We ran r²SCAN+rVV10 on wulfenite (MoPbO$_4$) and found that its theoretical band gap is 2.86 eV.
When Hf$_2$CP [P6$_3$/mmc] is calculated with DFT (r2SCAN), the compression modulus is 192 GPa.
When Be$_2$PtNi [Fm-3m] is calculated with DFT (r2SCAN), the compression modulus is 213 GPa.
We ran r²SCAN+U on LiSr$_8$Cu$_3$As$_7$O$_{32}$S [Pm] and found that its mass density is 4.11 g/cm^3 and its ΔE vs. competing phases is 30 meV/atom.